Calculated properties

tetragonal SrClI (space group P4/nmm) by PBEsol => formation energy -2.3 eV/atom
tetragonal Cd3Pd (space group I4/mmm) by BEEF-vdW => density of states within about 0.2 eV of the Fermi level 0.310 states/eV per atom, mean Fermi velocity 10.35 10⁵ m/s, Drude plasma energy (mean over directions) 7.231 eV, Drude plasma energy (in the basal plane) 7.741 eV, Drude plasma energy (along c) 6.086 eV, resistivity times mean free path, ρλ (mean over directions) 11.01 10⁻¹⁶ Ω m²
CsLiPdF6 (space group P312) by mBEEF (remark: doubtful) => hole mass (harmonic mean over directions) 6.233 m_e
orthorhombic ordered Ga0.5Al0.5P0.5Sb0.5 (space group Pmm2) by PBEsol => lowest optical phonon at the zone centre (negative if imaginary) 70.96 cm⁻¹, mean lattice thermal conductivity at 300 K 24.63 W/(m K), mean lattice thermal conductivity at 300 K with a single isotope of each element 25.23 W/(m K)
trigonal MnGa2O4 (manganese gallate) (space group P-3m1) by LDA+U (remark: not the ground state) => density of states within about 0.2 eV of the Fermi level 0.211 states/eV per atom, spin polarisation near the Fermi level 85.09 %, largest spin moment on one atom 4.546 μB; vs lab value: MnGa2O4 (spinel, Fd-3m): ordered moment = 3.6 μB (for Mn, Mn2+ on tetrahedral A sites, neutron diffraction)
cubic AgSn2 (space group Fm-3m), in the CuSn2 lattice by r2SCAN => lowest optical phonon at the zone centre (negative if imaginary) 128.1 cm⁻¹
Ba2Zn2O2SeTe (space group P3m1) by PET-OMat-S (machine-learned potential) => volume 25 Å³/atom
tetragonal CdAs2 (cadmium diarsenide) (space group I4_122) by r2SCAN => volume 25 Å³/atom
cubic LuWF6 (space group Fm-3m) by LDA => volume 17 Å³/atom
tetragonal CaZnGeSe4 (space group I-4) by HSE06 => computed smallest direct gap 2.879 eV
TbRu2B2 (space group I4/mmm) by HSE06 => density of states within about 0.2 eV of the Fermi level 0.238 states/eV per atom, spin polarisation near the Fermi level 9.98 %, largest spin moment on one atom 6.050 μB
monoclinic K2NaInBr4 (space group P2/m) by LDA (remark: doubtful: it includes the strain energy of another functional's geometry) => formation energy -1.6 eV/atom